At the r²SCAN level, La2Ta2O7Cl2 (C2/m) (face: (0 1 0)) shows an A({010})/A_total from the Wulff construction of 0.0 %. At the r²SCAN level, scandium monogermanide (Cmcm) (face: (0 1 0)) shows an A({010})/A_total from the Wulff construction of 24 %.